Simulation summary

| formula | case | theory | remark | E_d (any lasting lattice damage) [eV] | displacement threshold energy E_d for creating a Frenkel pair of any atom [eV] |
|---|---|---|---|---|---|
| Si2N2O | recoiling O atom, sinoite structure, axes c < b < a, bonded to 2 Si, 200-atom cell at 0 K, kicked about 3° off the line of one of its bonds, away from that neighbour, 29° from pointing at a bonded neighbour, 99° from the c axis, on a line that passes 0.5 Å from the N atom 2.7 Å ahead | r²SCAN molecular dynamics | this method missed its lab check in oxides | 19.7 | 19.7 |
| hafnium(IV) oxide (HfO₂) | PKA on the O sublattice, monoclinic baddeleyite lattice (a < b < c, β = 99°), recoil atom with 4-fold Hf coordination, simulation box of 192 atoms at 0 K, initial velocity roughly 3° from [-100] and 43° from the vector to a bonded neighbor, along a line passing 1.2 Å from the O atom 2.2 Å in front | r²SCAN molecular dynamics | this method missed its lab check in oxides; may be off, as a trajectory didn't conserve energy well | 19.7 | 19.7 |